Crystal & Symmetry & Method & Real dielectric function ε_1(633 nm) & ε_2 at 633 nm \\
\hline
Sr2MgAu & Amm2, no. 38 & DFT (r2SCAN) & -9.2 & 6.4 \\
TiPd2Au2 & C2/m & DFT (r2SCAN) & 6.5 & 29 \\
ordered Y3In0.5Al0.5 & P4/mmm, no. 123 & DFT (r2SCAN) & -9.2 & 14 \\
Au4Ga2Sn & R-3m & DFT (r2SCAN) & -21 & 18 \\
ZrIrPdAl & F-43m & DFT (r2SCAN) & 1.4 & 11 \\
TaNi9Ga2 & P4/mmm, no. 123 & DFT (r2SCAN) & -11 & 26 \\
Y3Ir3Al & Cmcm, no. 63 & DFT (r2SCAN) & -3.3 & 17 \\
TiTaSn4 & I4/mcm & DFT (r2SCAN) & 1.9 & 19 \\